SiC [F-43m], N on Si's site at the C core of the 90° Shockley partial, Burgers vector 1/6⟨112⟩, line along ⟨110⟩, glide plane (111), core structure: glide set, with the double-period reconstruction, one defect per 12.3 Å of line
functional: HSE06 on r²SCAN geometries
remark: the same calculation in r2SCAN missed its lab check in Si
E_b to the dislocation (E_b > 0 attractive), E_F − E_VBM = 0.55 eV: 3.16 eV
E_b to the dislocation (E_b > 0 attractive), E_F − E_VBM = 2.23 eV: 3.73 eV